DFT results

At the GFN1-xTB (tight binding) level, AlGaIn2N4 (Cm) (-1% biaxial strain in the (001) plane) shows an energy relative to the unstrained cell of 1.237 meV/atom and a mean in-plane stress, positive in tension of -1.332 GPa. At the PBEsol level, wurtzite cadmium selenide (+2% uniaxial strain along [0001], other dimensions held) shows an energy relative to the unstrained cell of 2.611 meV/atom and a uniaxial stress, positive in tension of 1.643 GPa. At the PET-MAD-S 1.6 (machine-learned potential) level, 2H delafossite copper gallium oxide (+2% biaxial strain in the (0001) plane, other dimensions held) shows an energy relative to the unstrained cell of 8.866 meV/atom and a mean in-plane stress, positive in tension of 6.232 GPa. At the SevenNet-0+D3(BJ) (machine-learned potential) level, a sheet of Pt2TiS2Se4 (-2% uniaxial strain along a shortest lattice vector) shows an energy relative to the unstrained cell of 1.405 meV/atom and a uniaxial stress, positive in tension of -0.680 N/m. According to MEAM (force field), wurtzite AlN (P63mc) (+0.8% biaxial strain in the (10-10) plane) has an energy relative to the unstrained cell of 1.252 meV/atom and a mean in-plane stress, positive in tension of 2.397 GPa. At the PBEsol level, Cu2S (P43212) (-0.5% uniaxial strain along [110]) shows an energy relative to the unstrained cell of 0.088 meV/atom and a uniaxial stress, positive in tension of -0.401 GPa. According to PBE, NbTaP2 (Imm2) (+2.4% biaxial strain in the (010) plane, other dimensions held) has an energy relative to the unstrained cell of 22.99 meV/atom and a mean in-plane stress, positive in tension of 9.397 GPa. According to bond-order (force field), Cd5SeTe4 (R3m) (-1.2% biaxial strain in the (0001) plane) has an energy relative to the unstrained cell of 2.181 meV/atom and a mean in-plane stress, positive in tension of -0.900 GPa. At the PBEsol level, In4PSb3 (Cm) (+1.6% biaxial strain in the (010) plane) shows an energy relative to the unstrained cell of 4.604 meV/atom and a mean in-plane stress, positive in tension of 1.425 GPa. At the r²SCAN level, a sheet of Sn3GeS8 (+2% uniaxial strain along a shortest lattice vector) shows an energy relative to the unstrained cell of 3.315 meV/atom and a uniaxial stress, positive in tension of 1.413 N/m. According to PET-OMat-S (machine-learned potential), corundum-type titanium(III) oxide (R-3c) (+1% uniaxial strain along [11-20], other dimensions held) has an energy relative to the unstrained cell of 0.953 meV/atom and a uniaxial stress, positive in tension of 2.836 GPa. According to EAM (force field), FePt2Ni5 (P4/mmm) (+0.75% biaxial strain in the (001) plane) has an energy relative to the unstrained cell of 0.603 meV/atom and a mean in-plane stress, positive in tension of 1.113 GPa. At the WC level, manganese selenide (R-3m) (+1% biaxial strain in the (0001) plane) (remark: doubtful: it includes the strain energy of another functional's geometry) shows an energy relative to the unstrained cell of 5.851 meV/atom. At the MACE-MPA-0 (machine-learned potential) level, SnSi4C (Cm) (-0.75% biaxial strain in the (010) plane) shows an energy relative to the unstrained cell of 0.887 meV/atom and a mean in-plane stress, positive in tension of -0.985 GPa. At the MACE-MPA-0 (machine-learned potential) level, NiPtCo2Fe2 (P4mm) (+2.4% biaxial strain in the (001) plane) shows an energy relative to the unstrained cell of 4.928 meV/atom and a mean in-plane stress, positive in tension of 2.771 GPa. At the rev-vdW-DF2 level, GeSb2SeTe3 (Cm) (-2% biaxial strain in the (010) plane) shows an energy relative to the unstrained cell of 5.716 meV/atom and a mean in-plane stress, positive in tension of -1.593 GPa. At the PBE level, SrAl2HfO6 (Imm2) (+3% biaxial strain in the (100) plane) shows an energy relative to the unstrained cell of 20.34 meV/atom and a mean in-plane stress, positive in tension of 10.00 GPa. According to PET-MAD-S 1.6+D3(BJ) (machine-learned potential), SnSiO4 (P2) (+1% biaxial strain in the (001) plane) has an energy relative to the unstrained cell of 0.462 meV/atom and a mean in-plane stress, positive in tension of 0.490 GPa. According to MEAM (force field), ZrGa2-type Al2Ti (+2.4% uniaxial strain along [100]) has an energy relative to the unstrained cell of 3.431 meV/atom and a uniaxial stress, positive in tension of 2.804 GPa. According to PET-OMat-S (machine-learned potential), Zn2Te3O8 (C2/c) (+1% biaxial strain in the (001) plane) has an energy relative to the unstrained cell of 0.863 meV/atom and a mean in-plane stress, positive in tension of 0.892 GPa. At the SevenNet-0 (machine-learned potential) level, Sn2HfSiO8 (Pmmm) (+2% biaxial strain in the (001) plane, other dimensions held) shows an energy relative to the unstrained cell of 15.86 meV/atom and a mean in-plane stress, positive in tension of 10.52 GPa. At the SevenNet-l3i5 (machine-learned potential) level, Al3Ga3Ni2Pt2 (Pm) (+1.5% biaxial strain in the (001) plane) shows an energy relative to the unstrained cell of 3.725 meV/atom and a mean in-plane stress, positive in tension of 2.584 GPa. According to PBE, a sheet of ZrHfSe2Te2 (+2.4% biaxial strain in its plane) has an energy relative to the unstrained cell of 8.531 meV/atom and a mean in-plane stress, positive in tension of 1.290 N/m. According to PBE, Zn5Se2Te3 (I-4m2) (+3% uniaxial strain along [001]) has an energy relative to the unstrained cell of 3.046 meV/atom and a uniaxial stress, positive in tension of 1.303 GPa. At the PBEsol level, InBNP (P3m1) (-1.6% biaxial strain in the (0001) plane) shows an energy relative to the unstrained cell of 7.150 meV/atom and a mean in-plane stress, positive in tension of -5.233 GPa. According to CHGNet 0.3.0 (machine-learned potential), Al3GaO6 (R3) (+2.4% biaxial strain in the (0001) plane, other dimensions held) has an energy relative to the unstrained cell of 15.64 meV/atom and a mean in-plane stress, positive in tension of 11.19 GPa. According to MACE-MPA-0 (machine-learned potential), Ta2Mo2Co11Ni (Amm2) (-1.5% biaxial strain in the (001) plane) has an energy relative to the unstrained cell of 7.182 meV/atom and a mean in-plane stress, positive in tension of -6.577 GPa. At the LDA level, GaAlP2 (P3m1) (+1.5% uniaxial strain along [0001]) shows an energy relative to the unstrained cell of 2.299 meV/atom and a uniaxial stress, positive in tension of 2.549 GPa. At the PET-MAD-S 1.6 (machine-learned potential) level, ZnHgCdS3 (P3m1) (+2% biaxial strain in the (0001) plane) shows an energy relative to the unstrained cell of 5.633 meV/atom and a mean in-plane stress, positive in tension of 1.884 GPa. At the SevenNet-l3i5+D3(BJ) (machine-learned potential) level, Ga3In2N5 (R3m) (+2% biaxial strain in the (0001) plane) shows an energy relative to the unstrained cell of 10.19 meV/atom and a mean in-plane stress, positive in tension of 6.007 GPa. According to RPBE, SnTi2Ba3O9 (Cmm2) (+2.4% uniaxial strain along [010]) has an energy relative to the unstrained cell of 5.650 meV/atom and a uniaxial stress, positive in tension of 5.117 GPa. At the PET-OMat-S (machine-learned potential) level, In3AlP2As2 (Pmm2) (+1.5% biaxial strain in the (001) plane) shows an energy relative to the unstrained cell of 3.001 meV/atom and a mean in-plane stress, positive in tension of 1.201 GPa.